At the DD-PBE0 on HSE06 geometries level, a complex of a Sn substitutional on Hf and Cu in an interstitial position in m-HfO2 (charge +2, spin 1/2, about C1 symmetry, nucleus: Cu with 4 O at 1.90 to 1.93 Å, 1 Sn at 2.53 Å and 1 Hf at 2.56 Å, part of the defect and with the most spin) (remark: transition-metal guests' couplings missed their lab check; much of the isotropic part may be the PAW potential's error; the orbital term is left out, and may be large) shows an isotropic ⁶³Cu hyperfine coupling a of -357 MHz.